tetragonal CdSe [P42/mnm] by r2SCAN+rVV10 → energy above hull 48 meV/atom, cohesive energy 2.69 eV/atom, density 5.33 g/cm³ [experiment: CdSe (P63mc): cohesive energy = 2.46 eV per atom (Born-Haber cycle), density = 5.74 g/cm³ (300 K)]
hexagonal Y3IrAu2Zn3 [P-62m] by r2SCAN meta-GGA → states at the Fermi level 0.78 per eV per atom
monoclinic FrH2Cl3 [C2/c] by r2SCAN+rVV10 → mean Bader basin volume (Fr) 41.1 Å³, mean Bader basin volume (H) 3.0 Å³, mean Bader basin volume (Cl) 33.0 Å³
TlAsF6 [R-3] by r2SCAN meta-GGA → electron density of states mass 2.0 m_e, effective density of conduction states at 300 K 7e+19 per cm³, distance to the next conduction band 2.25 eV, hole mass 4.0 m_e, hole density of states mass 13 m_e, effective density of valence states at 300 K 1.2e+21 per cm³
monoclinic Ba2Mn(OH)6 [P21/c] by r2SCAN+U shifted to the HSE06 gap → refractive index at long wavelengths 1.72, electronic permittivity 2.97, refractive index at 589 nm 1.74, birefringence at long wavelengths 0.008, birefringence at 589 nm 0.009, Abbe number 48
tetragonal NaBaUO4 [I4mm] by r2SCAN+U → quadrupole coupling size (Ba) 75.1 MHz, highest NQR line (Ba) 37.5 MHz
cubic Li4Ga3Si3O12Br [P-43n] by r2SCAN meta-GGA → quadrupole coupling size (O) 4.22 MHz, highest NQR line (O) 1.14 MHz, field gradient Vzz (Br) 0.00 ×10²¹ V/m²
orthorhombic Ba2Au5Zn5 [Amm2] by r2SCAN meta-GGA → mean Bader charge (Ba) 1.33 e, mean Bader charge (Au) -0.84 e, mean Bader charge (Zn) 0.30 e